DFT results

With r²SCAN on HSE06 geometries, we obtain for the (V_O–Si_Hf) defect complex in monoclinic HfO₂ (P2₁/c) (q = +1, S = 1/2, 3-fold coordinated O site with a mean Hf–O distance of 2.08 Å, approximate C1 symmetry) (remark: this charge is never the stable one) a net unpaired spin on all hafnium atoms combined of 0.64 electrons, a net unpaired spin on all oxygen atoms combined of 0.35 electrons and a net unpaired spin on all silicon atoms combined of 0.01 electrons.